DFT results

We ran WC on CaMg2Pb in P4/mmm (with the lattice vectors of SrMg2Pb) and found that its DOS near EF (about ±0.2 eV) is 0.502 states/eV per atom and its Fermi velocity averaged over the Fermi surface is 6.681 10⁵ m/s.
We ran r2SCAN+D3(BJ) on Pb2CGe in R3m and found that its DOS near EF (about ±0.2 eV) is 0.219 states/eV per atom.
When Mn3Sn in P6_3/mmc (-0.8% (0001) biaxial strain) is calculated with PBEsol (remark: doubtful), the DOS near EF (about ±0.2 eV) is 0.954 states/eV per atom and the spin polarization near the Fermi level is 23.00 %.
We ran PBE on PtNi3GeSi3 in Pm (-1% (010) biaxial strain) and found that its DOS near EF (about ±0.2 eV) is 0.299 states/eV per atom, its elastic strain energy is 1.711 meV per atom and its direction-averaged in-plane stress σip (positive for tension) is -1.760 GPa.
We ran RPBE on La2CdGe in Amm2 and found that its DOS near EF (about ±0.2 eV) is 1.183 states/eV per atom and its Fermi velocity averaged over the Fermi surface is 1.904 10⁵ m/s.
When Ta3WC4 in R-3m (ε = +2% along [0001], all other strain components zero) is calculated with rev-vdW-DF2, the DOS near EF (about ±0.2 eV) is 0.349 states/eV per atom.
We ran LDA on HfTiGeSi3 in C2 (-2.4% (010) biaxial strain) and found that its DOS near EF (about ±0.2 eV) is 0.335 states/eV per atom.
We ran LDA on Ti in Fm-3m and found that its DOS near EF (about ±0.2 eV) is 1.590 states/eV per atom, its Fermi velocity averaged over the Fermi surface is 3.756 10⁵ m/s, its Hill-averaged shear modulus GH is 32.07 GPa, its VRH-averaged elastic modulus E is 88.58 GPa, its C11 is 139.3 GPa and its C12 is 116.2 GPa. As measured, Ti (P63/mmc) has a shear modulus of 44.8 GPa (99.0% Ti). As measured, Ti (hcp, P63/mmc) has a Young's modulus of 116 GPa.
When Ta2NbWC4 in P-6m2 is calculated with PBEsol, the DOS near EF (about ±0.2 eV) is 0.642 states/eV per atom.
We ran PBE on B2NSb in R3m and found that its DOS near EF (about ±0.2 eV) is 0.205 states/eV per atom and its Fermi velocity averaged over the Fermi surface is 4.641 10⁵ m/s.
We ran PBEsol on a sheet of HfZr2Se5Te (remark: doubtful) and found that its DOS near EF (about ±0.2 eV) is 0.149 states/eV per atom.
When a sheet of InSbSe3 is calculated with AM05, the DOS near EF (about ±0.2 eV) is 0.237 states/eV per atom.